- ZrBi/germanium(110) Schottky contact: r2SCAN with HSE06 band edges (remark: this method failed its lab check) electron barrier 0.32 eV, hole barrier 0.33 eV
- Pm-3n W(111) on P-6m2 InSe(0001): r2SCAN+rVV10 with HSE06 band edges (remark: this method failed a lab check: a barrier's change between two metals on one substrate) electron barrier 0.69 eV, hole barrier 0.42 eV